Relaxed structures from a DFT study of cyclo[CCHCHCHCH] adsorbed on Ru/Si-terminated CsCl-type RuSi(110) precovered with 14.4 Si per nm²

They can include metastable forms and reference structures, such as a clean host or a free molecule. Learned potentials proposed many of the starting structures, and made any amorphous part.

A slab (C5H4Ru32Si46), relaxed in rev-vdW-DF2 with the first 32 atoms held:
87
Lattice="10.1525 0 0 -3.3842 9.5719 0 0 0 25" pbc="T T F"
Ru 0.846 1.196 6
Si 3.384 1.196 6
Ru 5.922 1.196 6
Si 8.46 1.196 6
Si 0 3.59 6
Ru 2.538 3.59 6
Si 5.076 3.59 6
Ru 7.614 3.59 6
Ru -0.846 5.982 6
Si 1.692 5.982 6
Ru 4.23 5.982 6
Si 6.768 5.982 6
Si -1.692 8.375 6
Ru 0.846 8.375 6
Si 3.384 8.375 6
Ru 5.922 8.375 6
Si 0 0 8.072
Ru 2.538 0 8.072
Si 5.076 0 8.072
Ru 7.614 0 8.072
Ru -0.846 2.393 8.072
Si 1.692 2.393 8.072
Ru 4.23 2.393 8.072
Si 6.768 2.393 8.072
Si -1.692 4.786 8.072
Ru 0.846 4.786 8.072
Si 3.384 4.786 8.072
Ru 5.922 4.786 8.072
Ru -2.538 7.179 8.072
Si 0 7.179 8.072
Ru 2.538 7.179 8.072
Si 5.076 7.179 8.072
Si 3.35 1.154 10.132
Si 0.027 3.627 10.139
Ru 2.523 3.59 10.132
Si 5.035 3.551 10.106
Ru 7.61 3.605 10.124
Si 6.75 5.965 10.134
Ru 0.831 8.383 10.131
Ru 0.846 1.173 10.16
Ru 5.911 1.205 10.152
Si 8.498 1.217 10.15
Ru -0.847 5.997 10.178
Si 1.732 6.024 10.172
Ru 4.239 5.96 10.151
Si -1.709 8.337 10.178
Si 3.421 8.422 10.162
Ru 5.928 8.352 10.164
Si 1.647 2.437 12.123
Si 6.862 2.363 12.093
Si -1.664 4.788 12.121
Si 4.982 0.037 12.165
Ru 7.759 0.151 12.23
Ru 4.068 2.281 12.226
Ru -0.752 2.584 12.213
Ru 5.779 4.572 12.224
Si 3.395 4.809 12.214
Si 0.07 7.181 12.209
Ru 2.616 7.389 12.183
Si -3.353 9.545 12.187
Ru 1 4.943 12.262
Ru 7.431 6.961 12.337
Si 5.031 7.112 12.261
Ru -0.934 9.399 12.29
Si 5.451 3.033 14.13
Si 7.02 5.13 14.212
Si 2.747 2.042 14.317
Si 0.343 1.97 14.393
Si -1.098 3.863 14.447
Si -1.356 7.71 14.398
Si 2.335 8.792 14.389
Si 9.076 0.131 14.456
Si 6.98 1.177 14.475
Si 2.363 5.119 14.533
Si 0.165 5.825 14.501
Si 3.791 6.958 14.467
Si 6.411 7.385 14.674
Si 0.069 9.458 14.753
C 3.033 3.614 15.562
C 4.558 3.634 15.779
H 4.935 4.68 15.86
C 2.488 3.165 16.823
H 1.422 3.089 17.038
C 4.751 2.938 17.068
H 5.728 2.721 17.499
C 3.526 2.714 17.666
H 3.375 2.254 18.642

A slab (C5H4Ru32Si46), relaxed in rev-vdW-DF2 with the first 32 atoms held:
87
Lattice="10.1525 0 0 -3.3842 9.5719 0 0 0 25" pbc="T T F"
Ru 0.846 1.196 6
Si 3.384 1.196 6
Ru 5.922 1.196 6
Si 8.46 1.196 6
Si 0 3.59 6
Ru 2.538 3.59 6
Si 5.076 3.59 6
Ru 7.614 3.59 6
Ru -0.846 5.982 6
Si 1.692 5.982 6
Ru 4.23 5.982 6
Si 6.768 5.982 6
Si -1.692 8.375 6
Ru 0.846 8.375 6
Si 3.384 8.375 6
Ru 5.922 8.375 6
Si 0 0 8.072
Ru 2.538 0 8.072
Si 5.076 0 8.072
Ru 7.614 0 8.072
Ru -0.846 2.393 8.072
Si 1.692 2.393 8.072
Ru 4.23 2.393 8.072
Si 6.768 2.393 8.072
Si -1.692 4.786 8.072
Ru 0.846 4.786 8.072
Si 3.384 4.786 8.072
Ru 5.922 4.786 8.072
Ru -2.538 7.179 8.072
Si 0 7.179 8.072
Ru 2.538 7.179 8.072
Si 5.076 7.179 8.072
Si -0.008 3.55 10.144
Ru 7.642 3.534 10.134
Ru 2.537 3.593 10.121
Si 5.11 3.625 10.126
Ru -0.854 5.969 10.117
Ru 4.227 5.99 10.144
Si 6.801 6.024 10.145
Si -1.676 8.404 10.134
Ru 0.818 8.386 10.146
Ru 5.898 8.385 10.148
Ru 0.842 1.189 10.172
Si 3.387 1.228 10.179
Ru 5.902 1.188 10.176
Si 8.437 1.156 10.214
Si 1.659 5.956 10.151
Si 3.365 8.352 10.171
Si -1.638 4.746 12.115
Si 1.678 2.421 12.189
Si 6.758 2.388 12.218
Ru 4.256 2.587 12.218
Ru 0.773 4.676 12.195
Ru 6.054 4.839 12.162
Si 3.413 4.851 12.179
Ru 2.415 7.085 12.205
Si 5.091 7.139 12.199
Si -0.021 7.2 12.203
Ru -2.444 7.292 12.174
Si 1.698 9.525 12.182
Si 6.75 9.542 12.216
Ru 2.622 0.14 12.279
Ru 9.232 2.236 12.331
Ru 4.113 9.438 12.277
Si 3.934 1.196 14.125
Si 7.632 5.804 14.342
Si -0.188 5.421 14.419
Si 3.412 6.2 14.401
Si 3.832 3.705 14.475
Si 1.392 3.762 14.494
Si 6.257 3.957 14.496
Si 1.273 7.206 14.454
Si 7.183 8.038 14.465
Si 4.827 8.112 14.509
Si 6.856 0.371 14.632
Si 0.217 1.79 14.619
Si 8.053 2.328 14.577
Si 1.956 0.125 14.965
C 5.146 0.382 15.433
C 1.11 8.591 15.764
C -0.213 9.056 16.458
H 1.718 8.146 16.588
C 4.796 1.164 16.683
H 5.319 2.064 17.005
H -0.735 8.269 17.021
C 3.685 0.641 17.252
H 3.152 1.07 18.102

A slab (C5H4Ru32Si46), relaxed in rev-vdW-DF2 with the first 32 atoms held:
87
Lattice="10.1525 0 0 -3.3842 9.5719 0 0 0 25" pbc="T T F"
Ru 0.846 1.196 6
Si 3.384 1.196 6
Ru 5.922 1.196 6
Si 8.46 1.196 6
Si 0 3.59 6
Ru 2.538 3.59 6
Si 5.076 3.59 6
Ru 7.614 3.59 6
Ru -0.846 5.982 6
Si 1.692 5.982 6
Ru 4.23 5.982 6
Si 6.768 5.982 6
Si -1.692 8.375 6
Ru 0.846 8.375 6
Si 3.384 8.375 6
Ru 5.922 8.375 6
Si 0 0 8.072
Ru 2.538 0 8.072
Si 5.076 0 8.072
Ru 7.614 0 8.072
Ru -0.846 2.393 8.072
Si 1.692 2.393 8.072
Ru 4.23 2.393 8.072
Si 6.768 2.393 8.072
Si -1.692 4.786 8.072
Ru 0.846 4.786 8.072
Si 3.384 4.786 8.072
Ru 5.922 4.786 8.072
Ru -2.538 7.179 8.072
Si 0 7.179 8.072
Ru 2.538 7.179 8.072
Si 5.076 7.179 8.072
Si 3.409 1.242 10.123
Ru 5.907 1.195 10.136
Ru 2.539 3.609 10.126
Si 5.099 3.625 10.125
Ru 7.615 3.589 10.131
Ru 4.245 5.993 10.147
Si 6.776 5.986 10.091
Si 3.342 8.311 10.14
Ru 0.823 8.374 10.12
Si 8.427 1.138 10.164
Ru 0.851 1.205 10.153
Si -0.025 3.534 10.168
Si 1.646 5.925 10.159
Ru -0.894 6.001 10.203
Si -1.681 8.405 10.194
Ru 5.991 8.36 10.184
Si 6.719 2.407 12.143
Si -0.061 7.212 12.108
Si 1.727 9.523 12.142
Si 0.018 0.092 12.198
Ru 2.66 0.203 12.226
Ru 9.118 2.23 12.231
Si 1.72 2.395 12.185
Ru 4.306 2.589 12.21
Ru 0.748 4.583 12.224
Si -1.654 4.687 12.217
Si 3.427 4.839 12.218
Ru 6.05 4.966 12.206
Ru 2.346 7.024 12.191
Si 5.1 7.154 12.183
Ru 4.123 9.355 12.164
Ru -2.452 7.511 12.64
Si 4.062 1.004 14.196
Si 7.49 5.74 14.29
Si 6.331 0.309 14.369
Si 0.998 6.886 14.374
Si 4.3 8.039 14.434
Si -0.7 8.543 14.393
Si -0.318 1.378 14.518
Si 7.665 2.23 14.452
Si 1.143 3.217 14.486
Si 3.661 3.424 14.503
Si 6.01 3.962 14.492
Si -0.372 4.991 14.475
Si 3.161 6.008 14.477
Si 6.567 8.519 14.684
C -1.539 8.861 16.037
C -2.797 8.182 16.456
H 7.335 7.088 16.558
H 2.712 1.202 16.709
C 1.956 0.426 16.829
C 6.807 8.979 17.547
C 0.867 0.485 17.758
H 5.907 8.726 18.105
H 0.715 1.277 18.49

A slab (C5H4Ru32Si46), relaxed in rev-vdW-DF2 with the first 32 atoms held:
87
Lattice="10.1525 0 0 -3.3842 9.5719 0 0 0 25" pbc="T T F"
Ru 0.846 1.196 6
Si 3.384 1.196 6
Ru 5.922 1.196 6
Si 8.46 1.196 6
Si 0 3.59 6
Ru 2.538 3.59 6
Si 5.076 3.59 6
Ru 7.614 3.59 6
Ru -0.846 5.982 6
Si 1.692 5.982 6
Ru 4.23 5.982 6
Si 6.768 5.982 6
Si -1.692 8.375 6
Ru 0.846 8.375 6
Si 3.384 8.375 6
Ru 5.922 8.375 6
Si 0 0 8.072
Ru 2.538 0 8.072
Si 5.076 0 8.072
Ru 7.614 0 8.072
Ru -0.846 2.393 8.072
Si 1.692 2.393 8.072
Ru 4.23 2.393 8.072
Si 6.768 2.393 8.072
Si -1.692 4.786 8.072
Ru 0.846 4.786 8.072
Si 3.384 4.786 8.072
Ru 5.922 4.786 8.072
Ru -2.538 7.179 8.072
Si 0 7.179 8.072
Ru 2.538 7.179 8.072
Si 5.076 7.179 8.072
Ru 0.846 1.196 10.142
Si 3.411 1.236 10.128
Ru 2.556 3.587 10.134
Ru 7.599 3.595 10.129
Si -1.672 8.404 10.131
Ru 0.84 8.374 10.12
Ru 5.932 8.376 10.13
Si 8.422 1.141 10.167
Ru 5.9 1.206 10.177
Si -0.032 3.534 10.155
Si 5.091 3.618 10.164
Si 1.657 5.924 10.158
Ru -0.859 5.978 10.154
Ru 4.244 5.983 10.151
Si 6.799 6.015 10.16
Si 3.363 8.323 10.156
Si 0.029 0.038 12.21
Ru 2.642 0.152 12.191
Ru 9.132 2.245 12.198
Si 1.678 2.364 12.188
Si 6.699 2.457 12.168
Ru 0.762 4.586 12.2
Si -1.654 4.737 12.182
Si 3.418 4.84 12.199
Ru 2.371 7.028 12.197
Si 5.114 7.141 12.175
Si -0.034 7.202 12.153
Ru -2.457 7.357 12.245
Ru 4.151 9.362 12.214
Si 1.731 9.501 12.168
Ru 4.261 2.609 12.312
Ru 6.028 4.902 12.257
Si 4.062 1.042 14.207
Si 7.574 5.89 14.327
Si 6.351 0.202 14.434
Si -0.143 1.318 14.438
Si 7.786 2.058 14.406
Si -0.314 5.114 14.41
Si 3.16 6.138 14.407
Si 0.995 7.057 14.445
Si 1.135 3.302 14.509
Si 4.551 8.052 14.451
Si 7.06 8.311 14.526
Si -0.718 8.758 14.477
Si 3.533 3.635 14.564
Si 6.376 3.931 14.575
C 4.959 3.784 15.891
H 4.959 6.013 16.412
H 5.134 1.606 16.585
C 5.003 4.987 16.768
C 5.13 2.658 16.854
C 5.251 3.159 18.118
C 5.179 4.598 18.065
H 5.265 5.268 18.919
H 5.379 2.565 19.021

A slab (C5H4Ru32Si46), relaxed in rev-vdW-DF2 with the first 32 atoms held:
87
Lattice="10.1525 0 0 -3.3842 9.5719 0 0 0 25" pbc="T T F"
Ru 0.846 1.196 6
Si 3.384 1.196 6
Ru 5.922 1.196 6
Si 8.46 1.196 6
Si 0 3.59 6
Ru 2.538 3.59 6
Si 5.076 3.59 6
Ru 7.614 3.59 6
Ru -0.846 5.982 6
Si 1.692 5.982 6
Ru 4.23 5.982 6
Si 6.768 5.982 6
Si -1.692 8.375 6
Ru 0.846 8.375 6
Si 3.384 8.375 6
Ru 5.922 8.375 6
Si 0 0 8.072
Ru 2.538 0 8.072
Si 5.076 0 8.072
Ru 7.614 0 8.072
Ru -0.846 2.393 8.072
Si 1.692 2.393 8.072
Ru 4.23 2.393 8.072
Si 6.768 2.393 8.072
Si -1.692 4.786 8.072
Ru 0.846 4.786 8.072
Si 3.384 4.786 8.072
Ru 5.922 4.786 8.072
Ru -2.538 7.179 8.072
Si 0 7.179 8.072
Ru 2.538 7.179 8.072
Si 5.076 7.179 8.072
Si -0.012 3.561 10.149
Ru -0.855 5.983 10.118
Si 1.669 5.956 10.107
Ru 4.257 5.986 10.124
Si 6.78 6.001 10.133
Si -1.696 8.396 10.129
Ru 0.829 8.399 10.115
Ru 0.834 1.199 10.179
Si 3.391 1.218 10.161
Ru 5.909 1.208 10.181
Si 8.46 1.173 10.205
Ru 2.559 3.579 10.161
Si 5.089 3.603 10.15
Ru 7.626 3.574 10.155
Si 3.377 8.345 10.171
Ru 5.911 8.387 10.16
Si 6.751 2.382 12.135
Si -1.688 4.793 12.13
Si 3.419 4.836 12.118
Ru 2.41 7.057 12.131
Si -0.026 7.226 12.097
Si 1.724 9.509 12.144
Ru 0.779 4.691 12.184
Ru 5.971 4.858 12.235
Si 5.123 7.142 12.19
Ru -2.476 7.226 12.204
Si -3.334 9.555 12.243
Ru 2.609 0.099 12.251
Ru 9.224 2.346 12.336
Si 1.65 2.383 12.255
Ru 4.165 9.439 12.276
Ru 4.264 2.51 12.371
Si 3.953 0.744 14.289
Si 5.887 3.396 14.347
Si 3.144 3.68 14.264
Si -0.495 4.207 14.317
Si 7.385 5.413 14.327
Si 0.71 6.332 14.26
Si -0.12 1.02 14.446
Si 7.775 1.861 14.398
Si 3.007 6.069 14.364
Si -0.744 8.274 14.388
Si 6.3 0.024 14.496
Si 4.511 7.872 14.456
Si 7.044 7.86 14.523
Si 1.28 2.705 15.326
C 4.465 3.213 15.623
C 3.858 1.807 15.926
H 4.526 1.242 16.613
C 2.575 2.19 16.745
C 4.128 3.978 16.857
H 4.599 4.919 17.143
H 2.207 1.376 17.387
C 3.052 3.423 17.467
H 2.518 3.858 18.313
